Computed values

compound & space group & functional & work function [eV] \\
\hline
MnCr2O6(101) slab & P42/mnm & DFT (r2SCAN) & 6.73 \\
Hf8ON2(001) slab & C2/m & DFT (r2SCAN) & 3.94 \\
FeSi-type RhSn(110) slab & - & DFT (r2SCAN) & 4.65 \\
Ti6BN3(10-2) slab & P21/m & DFT (r2SCAN) & 4.54 \\
CuAl(110) slab & Pm-3m & DFT (r2SCAN) & 4.44 \\
MgPd2Al(221) slab & Fm-3m & DFT (r2SCAN) & 4.09 \\
TaMoB3(131) slab & Cmcm & DFT (r2SCAN) & 4.54 \\
Mg2Zn(101) slab & Ibam & DFT (r2SCAN) & 3.78 \\